Task: estimate the r2SCAN result for the V_Se⁰ defect in ordered Mg0.5Cd0.5S0.75Se0.25 in R3m, #160 (periodic cell with 32 atoms).
Answer: average outward movement of the atoms coordinating the defect site -0.303 Å and maximum atomic displacement in the host lattice 0.516 Å

Q: What does r2SCAN give for the V_Si⁰ defect (10-fold site) in ordered Zr0.5Ti0.5PtSi in R3m, #160 (periodic cell with 24 atoms)?
A: The average outward movement of the atoms coordinating the defect site is 0.024 Å and the maximum atomic displacement in the host lattice is 0.195 Å.

Task: estimate the r2SCAN result for the Ga_Cu⁰ defect in Pt2CuGa in I4/mmm, #139 (periodic cell with 32 atoms).
Answer: average outward movement of the atoms coordinating the defect site 0.009 Å and maximum atomic displacement in the host lattice 0.101 Å

Q: What does r2SCAN give for the V_Si⁰ defect (site 2 of 3) in Ca2Ni3ZnSi4 in P-4m2, #115 (periodic cell with 30 atoms)?
A: The average outward movement of the atoms coordinating the defect site is -0.027 Å and the maximum atomic displacement in the host lattice is 0.110 Å.

Q: What does r2SCAN give for the La_Mg⁰ defect (next to 4 Ca and 4 La) in Ca3Mg4La in P4/mmm, #123 (periodic cell with 32 atoms)?
A: The average outward movement of the atoms coordinating the defect site is 0.086 Å and the maximum atomic displacement in the host lattice is 0.218 Å.

Task: estimate the HSE06 result for the Te_Cd⁰ defect (site 2 of 4) in ordered Cd0.5Zn0.5Se0.875Te0.125 in Pm, #6 (periodic cell with 32 atoms).
Answer: average outward movement of the atoms coordinating the defect site 0.136 Å and maximum atomic displacement in the host lattice 0.352 Å

Task: estimate the r2SCAN result for the V_Se⁰ defect in MnHgSe2 in P63/mmc, #194 (periodic cell with 32 atoms).
Answer: average outward movement of the atoms coordinating the defect site 0.164 Å and maximum atomic displacement in the host lattice 0.311 Å

Task: estimate the r2SCAN result for a neutral Zn vacancy (site 3 of 3) in MgCu4Zn3 in P4/mmm (32-atom cell).
Answer: average outward movement of the atoms coordinating the defect site -0.139 Å and maximum atomic displacement in the host lattice 0.139 Å